PBEsol gives substitutional Si on the Nb site at the 1/2⟨111⟩ screw dislocation in niobium metal (Nb) (Im-3m) (slip vector 1/2⟨111⟩, line sense along ⟨111⟩, one defect per 8.5 Å of dislocation length) (remark: the same calculation in r2SCAN missed its lab check in other metals) a binding energy to the dislocation (positive if they attract) of 0.20 eV.
TASK on r2SCAN geometries predicts that Ga-site-doped InGaZnO4 (R3m, Sn/(Sn + Ga) = 4 at.%, N_Sn = 4.9×10²⁰ cm⁻³) (Ga and Zn ordered into separate layers, periodic impurities in the neutral charge state, lattice vectors from r2SCAN before doping, SOC off) (remark: the same calculation in HSE06 missed its lab check) has a rise of the absorption edge (undoped host with as many electrons in rigid bands) of 0.721 eV, an optical effective mass (undoped host with as many electrons in rigid bands) of 0.369 m_e and a unscreened plasma energy (undoped host with as many electrons in rigid bands) of 1.35 eV.
PBEsol on HSE06 geometries gives the complex formed by an O interstitial and a Si vacancy in β-silicon nitride (charge -3, spin 1/2, about Cs symmetry, nucleus: Si with 4 N at 1.72 to 1.74 Å, 4.1 Å from the atom with the most spin, mean of 2 alike) (remark: the isotropic part lacks core polarization) an isotropic ²⁹Si hyperfine coupling a of -2.26 MHz and an axial ²⁹Si hyperfine coupling b (A∥ = a + 2b) of -0.42 MHz.
PBE0-D3(BJ)//ωB97X-D3(BJ) predicts that gaseous CHF2 (name: difluoromethyl radical) (remark: this method's mean absolute error is over its lab check's limit) has an adiabatic electron affinity of 0.47 eV.